First-principles data

Task: estimate the HSE06 result for Ag on Ti's site in rutile TiO2 (P42/mnm) (charge -2, spin 1/2, about C2h symmetry, nucleus: Ag with 6 O at 2.10 to 2.30 Å, part of the defect and with the most spin) (remark: transition-metal guests' couplings missed their lab check; the orbital term is left out, and may be large).
Answer: smallest-magnitude principal value of the ¹⁰⁷Ag hyperfine tensor 18.9 MHz, ¹⁰⁷Ag HFC tensor eigenvalue with the second-largest absolute value 91.7 MHz, ¹⁰⁷Ag A-tensor principal component (largest in magnitude) 148 MHz and A_iso,cp(¹⁰⁷Ag) 21.6 MHz

Q: What does harmonic transition-state theory on rev-vdW-DF2 give for the reaction Si2Cl6* → 2 SiCl3* on Co/Si-terminated CoSi(100) precovered with 2.6 Me-amd per nm² (1.56 nm² cell, Me-amd: N,N'-dimethylacetamidinate) (remark: this method missed its lab check on clean surfaces' barriers; the barrier may be too high, as the path starts above the reactants' lowest state; the barrier may be too low, as DFT didn't follow the whole path; may be too fast, as any rise to the separated fragments isn't counted)?
A: The log10 kf(200 °C) in s⁻¹ is -0.2, the log10 kf(300 °C) in s⁻¹ is 2.3, the log10 kf(400 °C) in s⁻¹ is 4.0 and the log₁₀ of the reaction probability per gas-surface collision at 300 °C, without blocking by the layer is -4.7.

Q: What does RPBE//rev-vdW-DF2 give for Ni(CH2CHCH2)2* → Ni(CH2CHCH2)(CH2CCH2)* + H* on the Ni-terminated (100) surface of δ-Ni2Si (b < a < c setting) with 8.6 SiCl/nm² preadsorbed (1.05 nm² surface supercell) (remark: the layer has a lower arrangement that the search missed; the surface itself rearranges; the layer rearranges into a higher form than its reference, and a lower one may exist; the barrier may be too low, as DFT didn't follow the whole path)?
A: The saddle-point energy with respect to the gaseous reactant is 6.42 eV.

Task: estimate the r2SCAN result for the O-Mg pair (O(C)–Mg(C)) in carbon (Fd-3m, No. 227) (lowest-energy structure taken separately for each charge).
Answer: defect relaxation volume in charge state -2 at EF = E_VBM 12.7 Å³, relaxation volume in charge state -2 with the Fermi level at the conduction band minimum 11.0 Å³, (dE_f/dε_∥)_min over orientations, (001) biaxial strain, tension positive, q = -2, EF = E_VBM -765 meV/%, biaxial strain coefficient of the defect formation energy ((001) plane, tensile positive), highest value over all orientations, charge state -2, Fermi energy at the valence-band edge -379 meV/%, strain derivative of the defect formation energy for uniaxial stress along [110] (tensile strain positive), charge state -2, EF at the VBM, minimum over defect orientations -461 meV/% and maximum strain derivative of the defect formation energy over orientations, uniaxial tension along [110], charge state -2, Fermi level at the VBM -148 meV/%

Q: What does r2SCAN-D4/SMD//B3LYP-D4 give for the splitting of the W–N bond of WO2(OH)-NHWO2OH (a molecular model of the oxidised surface of tungsten nitride) on reaction with H3PO4 in water (3 additional explicit water molecules, 1 M etchant, pathway in which the metal first binds the incoming group) (remark: this method missed its lab check; the change with temperature is unreliable; the vibrations don't confirm a saddle; the metal has fewer neighbors than in many solids, so may react far more easily than its film; the metal may hold too few waters; ωB97M-V's barriers on metals are below measured ones; forms with a further bridge, which can be much lower, were left out)?
A: The log10 of the Eyring rate constant per bond (s⁻¹) at 80 °C and 1 M etchant is 8.9 and the log10 of the Eyring rate constant per bond (s⁻¹) at 160 °C and 1 M etchant is 9.8.

Q: What does LAK on r2SCAN geometries give for an O atom (bonded to 2 In and 1 Ga; 3.83 Å from the defect) at interstitial H (charge -1; as a hydroxyl; nearest metals Ga at 2.3 Å, Ga at 2.6 Å, In at 2.6 Å, Ga at 2.7 Å and In at 2.7 Å) in amorphous In-Ga mixed oxide with a molar In-to-Ga ratio of 1:1 (remark: such values missed their lab check; a learned potential made the glass; metals trap two of the electrons, and in HSE06 such forms are almost never as stable as charge +1; includes a lasting rearrangement of the glass)?
A: The C_Q (e²qQ/h) of ¹⁷O is 4.85 MHz.

Q: What does RPBE//rev-vdW-DF2 give for the elementary step BN(C(CH3)(NCH3))(CH3)* → B* + Me-amd* over Co(0001) (Me-amd: N,N'-dimethylacetamidinate) (remark: not checked against measurements)?
A: The reaction energy E_rxn, non-interacting separate adsorbates is 1.65 eV.

Q: What does LDA give for an antiparallel bilayer in AbC BaC stacking made of CdI2-type ZnBr2 lying on ZrS2 (stacking sequence read from the bottom up, capital letters denote anions, lattice-matched by strain) (remark: not checked against measurements)?
A: The energy difference relative to the AbC AcB stacking configuration is 15.64 meV per unit cell, the interlayer distance between facing atomic planes is 3.058 Å, the dipole potential step (upper vacuum relative to lower vacuum) is 89.0 mV, the wavenumber of the rigid-layer shear mode is 12.0 cm^-1 and the rigid-layer breathing mode frequency is 33.5 cm^-1.

Q: What does r2SCAN with HSE06 band edges give for a Bi dopant on a Ga site in zinc blende gallium phosphide (F-43m, No. 216) (remark: such peaks were too low in GaN)?
A: The emission peak energy for radiative electron capture in charge state +1 is 1.02 eV.

Task: estimate the PBEsol on r2SCAN geometries result for vacancy-mediated migration of Zn in niobium trialuminide (I4/mmm, No. 139) (Al-site species + V_Al pair, chemical-potential range cut off by elemental precipitation or spontaneous vacancies, stability against other compounds not imposed) (remark: the same calculation in r2SCAN missed its lab check; diffusion in real samples may be far faster).
Answer: Q with thermal equilibrium vacancies (Nb-rich limit) 2.88 eV and Q with thermal equilibrium vacancies (Al-rich limit) 3.44 eV

Q: What does PBEsol on r2SCAN geometries give for an added iridium atom in amorphous SiOₓ at x = 1.5 (ground-state site in each structural model, averaged over models) (remark: not checked against measurements; the glass is a bond-switching model; inside a band)?
A: The (3+/+) thermodynamic transition level above the valence band edge is -1.02 eV.

Task: estimate the r2SCAN on r2SCAN+rVV10 geometries result for a C atom (in C2H6Ga; bonded to 3 H and Ga; one of 2 alike) of the adsorbed product of the step N-H* + GaMe3 → N-GaMe2* + CH4 on TiN(111), with a full layer of NH in the places of the next N (coverage 1.08 per nm²) (remark: an idealized termination; the product may have lower forms).
Answer: ground-state partial charge on C from Bader analysis -0.43 e and difference between the highest and lowest initial-state C 1s shifts of like atoms 0.08 eV

Q: What does PBE0-D3(BJ)//ωB97X-D3(BJ) give for the homogeneous gas reaction in which Ti(CH3)Cl3 and Al(C2H5)3 swap ligands to yield Ti(C2H5)(CH3)Cl2 and Al(C2H5)2Cl (remark: not checked against measurements; DFT didn't confirm the whole path; a lower saddle may exist)?
A: The 298 K enthalpy of the transition structure for elementary step 1 of 2 on the singlet PES relative to infinitely separated reactants is -28.1 kJ mol⁻¹.

Q: What does vdW-DF2 give for C2H4 adsorbed on bare Ti(0001) (coverage 0.84 per nm², intact) (remark: the same calculation in r2SCAN+rVV10 missed its lab check; at best metastable, as a reacted form is lower in r2SCAN+rVV10)?
A: The energy of adsorption, negative when adsorption is favorable is -1.49 eV.

Task: estimate the r2SCAN result for Mg dopant at the fcc-Cu Σ19[1-10](331) STGB (Cu substitutional site, 1.8 Å off the boundary plane, 1 solute/1.11 nm²) (remark: this method missed its lab check).
Answer: solute segregation energy, referenced to a substitutional site in bulk Cu (negative values favour segregation) -0.07 eV

Q: What does r2SCAN-D4/SMD//B3LYP-D4 give for breaking of the Si–O bond in the SiO2 model compound Si(OH)F2-OSi(OH)3 by HF combined with H3PO4 under aqueous conditions (explicit solvation by 3 extra waters, 1 molar etchant in preassociated form, associative channel, distinct from the lowest channel identified) (remark: this method missed its lab check)?
A: The Gibbs free energy barrier at 25 °C (largest rise from the reactants or any preceding minimum) is 33.1 kJ mol⁻¹.

Task: estimate the HSE06 result for In migration by the interstitial mechanism in cubic Y2O3 (Ia-3) (path: the lowest for long-range travel, charge +3) (remark: not checked against measurements).
Answer: migration energy barrier 1.44 eV, volume of migration, defined as +∂Em/∂p 6.3 Å³, biaxial strain sensitivity of the activation energy for migration, (001) plane, tension positive, signed minimum over orientations -246 meV/%, rate of change of the diffusion barrier with equibiaxial tensile strain in the (001) plane, highest value over orientations 61 meV/%, (∂Em/∂ε)_min over orientations, uniaxial stress along [110], tension positive -190 meV/% and largest (most positive) strain coefficient of the migration energy among orientations, under uniaxial tension along [110] 81 meV/%

Q: What does harmonic transition-state theory on r2SCAN+rVV10//rev-vdW-DF2 give for the reaction CHCCCHCHO* + O* → CHCCCHCO* + OH* on the Ir(100) surface (remark: the same calculation in rev-vdW-DF2 missed its lab check on barriers; a lower minimum than the products' lies just after the saddle)?
A: The log10 of the reverse rate constant in s⁻¹ at 300 °C, per site at unit coverages is 0.2.

Q: What does G0W0@ωB97X-D3(BJ)//ωB97X-D3(BJ) give for gaseous SiF(NH2) (name: amidofluorosilicon)?
A: The binding energy of the occupied level numbered 1 from the HOMO, degenerate sets counted once is 9.8 eV, the binding energy of the occupied level numbered 2 from the HOMO, degenerate sets counted once is 11.2 eV, the binding energy of the occupied level numbered 3 from the HOMO, degenerate sets counted once is 15.0 eV, the binding energy of the occupied level numbered 4 from the HOMO, degenerate sets counted once is 15.5 eV, the binding energy of the occupied level numbered 5 from the HOMO, degenerate sets counted once is 16.2 eV and the binding energy of the occupied level numbered 6 from the HOMO, degenerate sets counted once is 17.6 eV.

Q: What does r2SCAN give for the H-La pair (H(i)–La(Hf)) in ordered Hf0.5Zr0.5O2 (Pc, No. 7) (polar orthorhombic phase, Hf and Zr in alternate (001) planes, charge -2, C1 symmetry, local vibrational mode: the 2nd highest of 3)?
A: The harmonic frequency shift on replacing the defect's hydrogen with deuterium is -307.3 cm^-1, the H/D wavenumber ratio in the harmonic approximation on deuteration of the defect is 1.363 and the harmonic isotopic shift on replacing ¹⁶O with ¹⁸O at a site 2.27 Å from the defect's H is -1.6 cm^-1.

Task: estimate the r2SCAN+rVV10 result for O-deficient, Ho-doped monoclinic Hf0.5Zr0.5O2 (P21/c), 12.5% of cation sites holding Ho and 3.12% of O sites empty for charge neutrality (relaxed lattice parameters and positions (zero stress), one Hf14Zr14Ho4O62 SQS, no configurational averaging).
Answer: average Born effective charge of Ho 3.92 e, average Born effective charge of Hf 5.12 e, average Born effective charge of Zr 5.18 e and average Born effective charge of O -2.58 e

Task: estimate the r2SCAN+rVV10 result for the reaction Si-O + H2 → Si-H + H-O of one molecule with one Si-O bond in densified amorphous SiO2 (at one 1.61 Å bond picked as typical, with the attacked Si bonded to 4 O, and the leaving O to 2 Si at an angle of 142° to the bond) (remark: the glass is a bond-switching model).
Answer: ΔE_ZPE (free gas + empty glass → pre-reactive complex) 0.08 eV, ZPE correction to the barrier measured from the separated reactants (free gas and empty glass) 0.15 eV and ZPVE contribution to the reaction energy ΔEr (w.r.t. the gas-phase reactant and guest-free glass) 0.26 eV

Task: estimate the PBEsol on HSE06 geometries result for a Cr dopant on a Si site in sinoite (disilicon dinitride oxide) (charge -1, spin 3/2, about C1 symmetry, nucleus: Si with 1 O at 1.64 Å and 3 N at 1.69 to 1.74 Å, 2.99 Å from the atom with the most spin) (remark: the isotropic part lacks core polarization).
Answer: ²⁹Si isotropic hyperfine coupling constant -11.2 MHz and axial spin-dipolar term b of the ²⁹Si A-tensor (A∥ = a_iso + 2b) -0.68 MHz

Task: estimate the r2SCAN+rVV10 result for the reaction S-S + NH3 → S-NH2 + H-S of one molecule with one S-S bond in amorphous GeS2 (at one 2.06 Å bond picked as typical, with the attacked S bonded to 2 S, and the leaving S to 1 S and 1 Ge at an angle of 96° to the bond, with the molecule beside it, before it reacts) (remark: a learned potential made the glass).
Answer: Bader atomic charge Q of the attacked sulfur centre 0.02 e, net Bader charge on the departing S -0.34 e, q_Bader(N of the molecule) -1.23 e and Bader charge on the transferred H atom 0.44 e